Calculated properties

O vacancy decorated with 2 H atoms near the amorphous SiO<sub>2</sub>/amorphous InGaZnO<sub>4</sub> interface, z = 2.2 Å into amorphous InGaZnO<sub>4</sub>, with z = 0 at interface 1 / HSE06 (remark: one site in one model; a metastable level; the glass itself may hold the carrier; the passivant doesn't stay bonded at the defect; includes a wider rearrangement of the stack; this method missed its lab check) / defect level (+3/+2) above E<sub>V</sub> of a-InGaZnO<sub>4</sub> 1.88 eV